Compound & Space group & System & Method & Remark & Formation energy [eV] \\
\hline
Ga3PAs2 & #156 & neutral Ga_As (site 1 of 2), under +0.5% of biaxial strain in the (0001) plane ({111} on the underlying cubic axes), 24-atom cell, from the pure elements & r2SCAN & doubtful: it includes the strain energy of another functional's geometry & 2.0 \\
SnZrS3Se & #156 & neutral S_Se, 24-atom cell, from the pure elements & PBE+D3(BJ) & - & -0.5 \\
Ge3Si5 & #38 & neutral V_Si (next to 4 Si), under +4.5% of biaxial strain in the (001) plane, 32-atom cell, Ge-rich & LDA & doubtful: it includes the strain energy of another functional's geometry & 3.6 \\
Sr2FeH6 & Fm-3m & neutral Fe vacancy, 36-atom cell, from the pure elements & PBEsol & doubtful: it includes the strain energy of another functional's geometry & 4.3 \\
Bi2Sb4Se2Te7 & #1 & neutral V_Te (site 2 of 7), 30-atom cell, from the pure elements & PBE+D3 & doubtful: it includes the strain energy of another functional's geometry & 1.4 \\
HfFe2ZnO6 & #146 & neutral V_O (site 2 of 2), 40-atom cell, from the pure elements & r²SCAN+rVV10 & doubtful: it includes the strain energy of another functional's geometry & 5.2 \\
WVS2Se2 & P-6m2 & neutral Se vacancy, 24-atom cell, from the pure elements & PET-OMat-S (machine-learned potential) & doubtful: it includes the strain energy of another functional's geometry & 2.7 \\
AlGaSc6C2 & #123 & neutral Ga_i, 30-atom cell, from the pure elements & optB88-vdW & doubtful: it includes the strain energy of another functional's geometry & 1.6 \\